crystal & symmetry & functional & result \\
\hline
Li3SmBi2S6 & C2/m & DFT (r2SCAN) & enthalpy of formation -1.26 eV/atom \\
YZn2Al & Cmcm & DFT (r2SCAN) & nearest-neighbour Zn–Zn distance 2.41 Å; distance between the nearest zinc and aluminum atoms 2.46 Å; distance between the nearest yttrium and aluminum atoms 3.12 Å \\
KTl$_2$GaI$_4$ & P2/m & r²SCAN+rVV10 & K 3p electron count per atom (filled states) 6.0; band center ε_3p − E$_{VBM}$ of occupied K states -13.44 eV; Tl 6s electron count per atom (filled states) 2.0; band center ε_6s − E$_{VBM}$ of occupied Tl states -4.42 eV; Tl 6p electron count per atom (filled states) 0.9; Ga 4s electron count per atom (filled states) 2.0 \\
Ag$_2$PdIrF$_8$ & P$\bar{1}$ & r²SCAN shifted to the HSE06 gap & calculated absorption onset relative to the band gap 0.00 eV; E$_{onset}$ (direct absorption, α = 10/μm) 1.79 eV; direct-transition absorption coefficient α(589 nm) 9.7 per μm; ideal solar cell efficiency for a 0.5 μm thick absorber with direct absorption only 28.3 % \\
Mg$_4$SnBi & C2/c & DFT (r2SCAN) & C$_{abs}$/V of a small sphere in water (400–700 nm) 10 μm²/μm³; C$_{abs}$/V of a small sphere in water (700–1350 nm) 5.3 μm²/μm³ \\
KCoInCl6 & C2 & r²SCAN+U+rVV10 shifted to the HSE06 gap & n$_c$(589 nm) 1.73; refractive index for 589 nm light polarised parallel to the a-axis 1.76; refractive index at 589 nm for light polarized along b 1.76 \\
Ti$_3$NiIr$_2$InAl$_2$ & Amm2 & DFT (r2SCAN) & enthalpy of formation -0.76 eV/atom \\
SrMoSbO$_6$ & P$\bar{3}$1c & r²SCAN+U & largest sphere-integrated spin magnetic moment 0.56 μ_B \\